Task: estimate the DFT-r2SCAN result for Co2LiP2Pu (space group No. 164).
Answer: magnetic moment per atom 0.00 μB per atom

Task: estimate the DFT-r2SCAN result for H6LiMnNa2 (space group No. 225).
Answer: shortest Mn–H distance 1.65 Å, shortest Li–H distance 1.94 Å and shortest Na–H distance 2.54 Å